{"compound": "hydroxylated α-cristobalite SiO2(101) (single silanols, 4.9 OH/nm²)", "system": "band of the rock of CH3 bonded to Si (mixed with the antisymmetric Si-C stretch of CH3 bonded to Si; the 3rd highest in wavenumber of 3 such; 2 modes per cell) at the reacting site before the step O-SiMe3* + ZrCl4 → O-ZrCl3* + SiMe3Cl (earlier: SiMe3(NMe2) binds at O-H and loses NMe2 as HNMe2), 1.6 nm² cell", "method": "r2SCAN+rVV10", "remark": "such values missed their lab check in r2SCAN+rVV10; less sure, as it couples to atoms that were held", "minimum harmonic wavenumber among the band's modes [cm^-1]": 665, "harmonic wavenumber of the highest mode in the band [cm^-1]": 694}